Simulation summary

Sc₃CoC₄/O-terminated diamond (110) by r2SCAN with HSE06 band edges (remark: this method failed its lab check) → n-type Schottky barrier height 3.36 eV, p-type Schottky barrier height 1.94 eV
Mo(110) on Sr-ended SrZrO3(101) (orthorhombic perovskite structure) by r2SCAN+rVV10 with HSE06 band edges → n-type Schottky barrier height 1.18 eV
P4/nmm LaOCl(001) on Im-3m W(100) by r2SCAN+rVV10 (remark: an idealized interface; this method failed its lab check) → relaxed-ion interfacial 1/C -1.0 m²/F, excess equivalent oxide thickness Δt_eq with ions relaxed in the field -0.3 Å
CuAlS₂ (103)/CuInS₂ (103) by r2SCAN+rVV10 with HSE06 band edges (remark: not checked against measurements) → valence-band offset (CuAlS₂ minus CuInS₂) -0.33 eV, conduction-band offset (CuAlS₂ minus CuInS₂) 1.62 eV
Bi (0001) on a MgWO₄ (1̄11) (wolframite structure) substrate by r2SCAN+rVV10 with HSE06 band edges → n-type Schottky barrier height 0.44 eV
Pd (111) on a TiO₂ (101) (rutile structure) substrate by r2SCAN+rVV10 → interface spacing 1.91 Å
B in place of Ge at the interface of Al(001) on Ge(001), 1.55×10¹⁴ per cm² by HSE06 (remark: an idealized interface; the same calculation in r2SCAN failed its lab check) → change in the conduction-band Schottky barrier with dopant segregation (doped − undoped) 0.25 eV
junction between GaP₀.₁₈₇₅Sb₀.₈₁₂₅ and In₀.₂₅Al₀.₇₅Sb, (001) orientation, at the in-plane lattice constant of GaSb by HSE06+SOC → conduction-band offset (In₀.₂₅Al₀.₇₅Sb minus GaP₀.₁₈₇₅Sb₀.₈₁₂₅) 0.602 eV, valence-band offset (GaP₀.₁₈₇₅Sb₀.₈₁₂₅ minus In₀.₂₅Al₀.₇₅Sb) 0.197 eV, calculated band gap of GaP₀.₁₈₇₅Sb₀.₈₁₂₅ 0.463 eV, calculated band gap of In₀.₂₅Al₀.₇₅Sb 1.262 eV
junction between Al₀.₈₁₂₅Ga₀.₁₈₇₅As and Al₀.₆₂₅Ga₀.₃₇₅As, (110) orientation, at the in-plane lattice constant of GaAs by HSE06+SOC → conduction-band offset (Al₀.₆₂₅Ga₀.₃₇₅As minus Al₀.₈₁₂₅Ga₀.₁₈₇₅As) 0.100 eV, valence-band offset (Al₀.₈₁₂₅Ga₀.₁₈₇₅As minus Al₀.₆₂₅Ga₀.₃₇₅As) -0.110 eV, calculated band gap of Al₀.₈₁₂₅Ga₀.₁₈₇₅As 1.961 eV, calculated band gap of Al₀.₆₂₅Ga₀.₃₇₅As 1.952 eV
CaSe (100) with an InBi (001) overlayer by r2SCAN+rVV10 → d_min (film–substrate) 3.51 Å, interface dipole 0.33 eV
amorphous Tm0.9Ta0.1O1.6 on GaN by dielectric-dependent PBE0 (remark: a learned potential made the glass; 4f levels left out) → calculated insulator bandgap E_g 5.802 eV
CoV in contact with a-HfSiO₄ by r2SCAN (remark: a learned potential made the glass; this method failed a lab check: effective work function on HfO₂) → Φ_m,eff 4.158 eV
junction between Cd₀.₂₅Mg₀.₇₅S and Si₀.₁₂₅Ge₀.₈₇₅, (110) orientation, at the in-plane lattice constant of Ge by HSE06+SOC → valence-band offset (Cd₀.₂₅Mg₀.₇₅S minus Si₀.₁₂₅Ge₀.₈₇₅) -2.823 eV, calculated band gap of Cd₀.₂₅Mg₀.₇₅S 3.708 eV, calculated band gap of Si₀.₁₂₅Ge₀.₈₇₅ 0.767 eV
Cu on AlN(000-1) by r2SCAN → specific interface energy γ_i 2.18 J/m²
Fddd TiGe2(010) on Fm-3m ZrB12(111) by r2SCAN+rVV10 → interfacial work of separation 3.60 J/m², d_min (film–substrate) 2.17 Å, work function of TiGe₂ minus that of ZrB₁₂ -1.46 eV
Zn₂SnO₄ (011) [spinel (111)]/Ge₂ON₂ (100) by r2SCAN+rVV10 with HSE06 band edges → valence-band offset (Zn₂SnO₄ minus Ge₂ON₂) 0.27 eV, conduction-band offset (Zn₂SnO₄ minus Ge₂ON₂) -1.38 eV
CaCd₂As₂ (0001)/HfS₂ (0001) by r2SCAN+rVV10 with HSE06 band edges → valence-band offset (CaCd₂As₂ minus HfS₂) 1.51 eV, conduction-band offset (CaCd₂As₂ minus HfS₂) 0.57 eV
CuSe₂/Si (001) by r2SCAN → specific interface energy γ_i 0.01 J/m²
ZrOS (110) with an YPd₃ (110) overlayer by r2SCAN+rVV10 → d_min (film–substrate) 2.35 Å, interface dipole -0.08 eV
KH (100) with a NdS₂ (100) overlayer by r2SCAN+rVV10 → interfacial work of separation 0.46 J/m², d_min (film–substrate) 3.00 Å, interface dipole 2.16 eV
Au₅Sn/AlN (0001̄) by r2SCAN with HSE06 band edges (remark: this method failed its lab check) → n-type Schottky barrier height 3.20 eV, p-type Schottky barrier height 2.41 eV
CdSiAs₂ (110)/BeTe (110) by r2SCAN+rVV10 with dielectric-dependent hybrid r2SCAN band edges (remark: not checked against measurements) → valence-band offset (CdSiAs₂ minus BeTe) 0.20 eV, conduction-band offset (CdSiAs₂ minus BeTe) -0.99 eV
junction between LaSc₀.₅In₀.₅O₃ and LaInO₃, (001) orientation, at the in-plane lattice constant of LaSc₀.₅In₀.₅O₃ by a dielectric-dependent hybrid+SOC (remark: this method failed a lab check: barrier for electrons) → conduction-band offset (LaInO₃ minus LaSc₀.₅In₀.₅O₃) -1.450 eV
MoP (101̄1) with a CaAg (010) overlayer by r2SCAN+rVV10 → interfacial work of separation 2.12 J/m², d_min (film–substrate) 2.71 Å, work function of CaAg minus that of MoP -1.52 eV
CuAu(101) on HfO2(210) (polar orthorhombic hafnia structure) by r2SCAN+rVV10 (remark: this method failed a lab check: a work of adhesion's change between two substrates) → interfacial work of separation 1.05 J/m², work of adhesion (lesser of the work of separation and twice the metal surface energy) 1.05 J/m², wetting angle θ 104 degrees
Zn (0001) on a Ti-terminated Ti₂AlN (0001) (211 MAX structure) substrate by r2SCAN+rVV10 (remark: this method failed its lab check) → interfacial work of separation 3.40 J/m², work of adhesion (lesser of the work of separation and twice the metal surface energy) 1.15 J/m², wetting angle θ 0 degrees
Ni(111) on Ta2O5(111) (B-type pentoxide structure) by r2SCAN+rVV10 → interface spacing 1.60 Å
2D heterostructure WSeS/HfSe₂ by r2SCAN+rVV10 with HSE06 band edges → conduction-band offset (WSeS minus HfSe₂) 0.741 eV
Fm-3m Ca(110) on R-3c LaAlO3(10-14) by r2SCAN+rVV10 (remark: this method failed a lab check: work of separation) → interfacial work of separation 1.72 J/m²
ZrVSi on AlP(001) by r2SCAN with HSE06 band edges (remark: this method failed its lab check) → n-type Schottky barrier height 0.23 eV, p-type Schottky barrier height 2.03 eV
Zr₅Si₃/ZnSe (110) by r2SCAN → specific interface energy γ_i 0.21 J/m²
Cu₂HgSiTe₄ (001) with a PdCu₃ (111) overlayer by r2SCAN+rVV10 (remark: this method failed a lab check: work of separation) → interfacial work of separation 1.24 J/m²